Computed values

PBEsol on r2SCAN+rVV10 geometries run on ferroelectric Pca2_1 Hf0.5Zr0.5O2(001) film sandwiched between Ti-terminated TiN(111) electrodes under short-circuit conditions, 8-cation-layer single-domain film, chemically ordered alloy, rock-salt TiN electrodes strained to match it, abrupt interfaces, polarization relative to cubic fluorite, O-enriched top interface (1/2 atom added per outermost cation), polarized toward the bottom electrode (remark: not checked against measurements; the film became distorted at an interface; the reference film became distorted at an interface; includes any change in the interface's reconstruction) finished: energy change from the stoichiometric interface (relative to O2 at 0 K, uncorrected) = -5.35 eV per O added
PBEsol with a finer k-mesh on r2SCAN+rVV10 geometries run on shorted FeCAP made of (001)-oriented Pca21 Hf0.5Zr0.5O2 and Mo(110) electrodes, 8 cation planes thick, ordered alloy, bcc Mo strained to fit the film, abrupt single-domain model, polarization counted from cubic fluorite, with 1 O added for each outermost cation at its top interface, polarized toward the top interface (remark: not checked against measurements; includes any change in the interface's reconstruction) finished: energy change from the stoichiometric interface (relative to O2 at 0 K, uncorrected) = -4.05 eV per O added
LDA on r2SCAN+rVV10 geometries run on shorted FeCAP made of (001)-oriented Pca21 Hf0.5Zr0.5O2 and W(110) electrodes, film: ordered alloy of 8 cation planes, electrodes: bcc W strained to the film, interfaces: abrupt, single domain, P reference: cubic fluorite, added O at top interface: 1/6 per outermost cation, P direction: away from top interface (remark: not checked against measurements; includes any change in the interface's reconstruction) finished: energy change from the stoichiometric interface (relative to O2 at 0 K, uncorrected) = -4.24 eV per O added